First-principles data

We ran DFT-PBEsol on monoclinic W₃MnCo₄P₄ in Pm (biaxially strained by +0.8% in the (010) plane) and found that its volume is 11.7 Å³/atom.

When hexagonal TaWCo₆ in P6̄m2 is calculated with RPBE (remark: doubtful: it includes the strain energy of another functional's geometry), the energy of formation is -0.09 eV/atom.

When L12 Ni₃Au is calculated with AM05, the net moment is 0.39 μB/atom. As measured, Ni0.75Au0.25 (alloy, Fm-3m) has a saturation moment per atom of 0.32 μB (quenched solid solution, from saturation magnetisation extrapolated to 0 K).

When trigonal PtCo₂Ni in P3m1 (-0.8% uniaxial strain parallel to [11̄00]) is calculated with EAM (force field), the volume is 11.9 Å³/atom.

We ran DFT (LDA) on Mo3Ir in Pm-3n (-1.5% biaxial strain in the (110) plane) and found that its density of states within about 0.2 eV of the Fermi level is 1.195 states/eV per atom.

We ran DFT-PBEsol on tetragonal W₂CoAl₅ in P4/mmm (uniaxially strained by +1.5% along [100], zero transverse strain) and found that its density of states within about 0.2 eV of the Fermi level is 0.438 states/eV per atom, its spin polarisation near the Fermi level is -54.35 %, its largest spin moment on one atom is 1.278 μB, its energy relative to the unstrained cell is 2.411 meV/atom and its uniaxial stress, positive in tension is 3.645 GPa.

We ran PET-OMat-S (machine-learned potential) on TaNb2P3 in Cm (remark: without LO-TO splitting) and found that its top optical phonon is 406 cm-1.

We ran DFT (LDA) on trigonal ordered MoSe₁.₅Te₀.₅ in P3m1 (remark: doubtful: it includes the strain energy of another functional's geometry) and found that its energy of formation is -0.60 eV/atom.

We ran LAK on tetragonal MgSb₂ in I4/mmm (remark: doubtful: it includes the strain energy of another functional's geometry) and found that its energy relative to the P21/m structure is 133.8 meV/atom.

When HfZr2SnS8 in C2/m is calculated with DFT-PBE, the energy of formation is -1.21 eV/atom.

We ran DFT-PBE on tetragonal ordered ZnS₀.₅Te₀.₅ in P4̄m2 (biaxially strained by -3% in the (001) plane) and found that its lattice constant a is 3.998 Å, its lattice constant c is 5.986 Å, its density is 5.041 g/cm³, its mean distance to the nearest neighbour is 2.447 Å, its shortest distance from Zn to its first shell of neighbours is 2.393 Å and its longest distance from Zn to its first shell of neighbours is 2.610 Å.

When monoclinic ordered PbS₀.₂₅Se₀.₅Te₀.₂₅ in C2/m is calculated with GFN1-xTB (tight binding), the volume is 26.0 Å³/atom.